* Mg6SnZnSe8 (C2/m), -3% biaxial strain in the (001) plane: GLLB-SC reciprocal of the direction-averaged inverse hole effective mass 0.593 m₀
* Al5CuNiPt2 (No. 156), P = 1.5 GPa: PBE volume 16.5 Å3/atom
* magnesium sulfide (No. 186): PET-OMat-S (machine-learned potential) ΔEf -1.42 eV atom⁻¹ [experimental value: MgS (Fm-3m): formation enthalpy -346 kJ/mol (298.15 K)]
* Cr2Cd3Si4O14 (No. 5): PBE+U unit cell dimension a 13.50 Å, cell parameter along the b axis 9.261 Å, lattice constant c 4.387 Å, ∠(a, c) of the conventional cell 91.30 °